Simulation summary

Within r²SCAN+rVV10, C7H9N2NaO6 in P-1 is found to have an effective hole mass parallel to a of 1.7 m0.
Within r²SCAN+rVV10, monoclinic ZnAuCs₂O in #11 is found to have a mean Bader charge on cesium atoms of 0.76 e, a mean Bader charge on gold atoms of -0.78 e, a mean Bader charge on zinc atoms of 0.58 e and a mean Bader charge on oxygen atoms of -1.33 e.
triclinic C₁₅H₁₅N₅O₂ in #2 was studied in r²SCAN+SOC, where its spin splitting ΔEVB equals 0.00 meV, its α (VB spin splitting) equals 0.00 eV Å, its spin splitting of the conduction band equals 0.00 meV and its coefficient α of the linear-in-k spin splitting in the conduction band equals 0.00 eV Å.
MgAgAuAl in F-43m was studied in r2SCAN, where its interband imaginary permittivity ε″ at 3 eV equals 9.6 and its interband imaginary permittivity ε″ at 5 eV equals 3.4.